Calculated properties

We ran B1WC on Al6 Fe1 Ru1 [Pmn2_1, #31] and found that its theoretical VBM–CBM gap is 0.67 eV.
When the Cu2 Ni1 Rh1 (010) surface [C2/m, #12] (thickness t = 5.1 Å) is calculated with GGA-PBEsol, the average nearest-neighbor distance ⟨dNN⟩ is 2.432 angstrom, the distance between the top and bottom atomic planes of the slab is 3.691 angstrom and the closest atom–atom distance is 2.417 angstrom.
We ran WC on a neutral Zr-site vacancy (site 2 of 2) in O8 Si1 Ti1 Zr2 [Cmm2, #35] (48-atom simulation cell, with respect to the elemental phases) (remark: doubtful: it includes the strain energy of another functional's geometry) and found that its energy of formation is 14.91 eV.
We ran GGA-PBEsol on the Be1 Se1 Te3 Zn3 (010) surface [Cm, #8] (thickness t = 4.1 Å) and found that its electron affinity χ is 2.87 eV.